| formula | case | functional | remark | result |
|---|---|---|---|---|
| pristine Cu(111) | reaction HfCl4 → HfCl3* + Cl* at a full inhibitor layer of 1,3-diisopropylimidazol-2-ylidene (bound by IiPr → IiPr*; 1.3 per nm²), 1.48 nm² of surface per supercell | r²SCAN+rVV10 | - | length of the reacting Hf–Cl bond in the transition-state structure 3.32 Å; length of the reacting Hf–Cu bond in the transition-state structure 2.62 Å; length of the reacting Cl–Cu bond in the transition-state structure 2.54 Å |
| pristine W(110) | reaction HfCl4 → HfCl3* + Cl* at a full inhibitor layer of benzoic acid (bound by PhCOOH → C7H5O2* + ½ H2; 2.0 per nm²), less one molecule per cell,, 1.48 nm² of surface per supercell | r²SCAN+rVV10 | - | length of the reacting Hf–Cl bond in the transition-state structure 3.11 Å; length of the reacting Hf–W bond in the transition-state structure 3.00 Å; length of the reacting Cl–W bond in the transition-state structure 2.58 Å |
| bare TaN(100), cubic phase, distorted | reaction HfCl4 → HfCl3* + Cl* at a full inhibitor layer of (dimethylamino)trimethylsilane (bound by SiMe3(NMe2) → SiC5H14N* + ½ H2; 1.9 per nm²), less one molecule per cell,, 1.54 nm² of surface per supercell | r²SCAN+rVV10 | its electronic state is in doubt; the ideal slab's distortion is peculiar to this cell | length of the reacting Hf–Cl bond in the transition-state structure 3.33 Å; length of the reacting Hf–N bond in the transition-state structure 1.94 Å; length of the reacting Cl–Ta bond in the transition-state structure 3.01 Å |
| pristine Ta(110) | reaction HfCl4 → HfCl3* + Cl* at a full inhibitor layer of aniline (bound by aniline → C6H6N* + ½ H2; 2.4 per nm²), less one molecule per cell,, 1.23 nm² of surface per supercell | r²SCAN+rVV10 | - | length of the reacting Hf–Cl bond in the transition-state structure 3.65 Å; length of the reacting Hf–Ta bond in the transition-state structure 3.73 Å; length of the reacting Cl–Ta bond in the transition-state structure 2.42 Å |